Calculated properties

r²SCAN+U predicts that TlFeO3 (Pnma) has a magnetization M of 0.00 μB/atom.
HSE06+D3 gives Nd3GaO6 (Cmc21) (remark: 4f levels left out) a calculated direct gap Eg^dir of 5.59 eV.